Calculated properties

We ran r2SCAN on an O atom (bonded to 3 In and 1 Ga; 2.95 Å from the defect) at an O vacancy (charge 0; the missing O was bonded to 2 In and 1 Zn; nearest metals Zn at 1.6 Å, In at 1.9 Å, In at 1.9 Å, Ga at 3.3 Å and Zn at 3.6 Å) in a-InGaZnO₄ (cooling rate 3 K/ps) (remark: such values missed their lab check; a learned potential made the glass) and found that its oxygen-17 quadrupolar coupling C_Q is 1.66 MHz and its asymmetry parameter of the nuclear quadrupole interaction is 0.82.